{"compound": "Si (silicon)", "system": "substitutional Cr impurity (Cr_Si), charge -1, spin 3/2, about C3v symmetry, nucleus: Si with 3 Si at 2.32 Å and 1 Cr at 2.43 Å, 2.43 Å from the atom with the most spin", "method": "HSE", "remark": "the isotropic part lacks core polarization", "²⁹Si principal hyperfine coupling constant (smallest in magnitude) [MHz]": 34.7, "middle principal silicon-29 HFC value by magnitude [MHz]": 34.7, "²⁹Si HF tensor principal value A_ii (largest in magnitude) [MHz]": 35.3}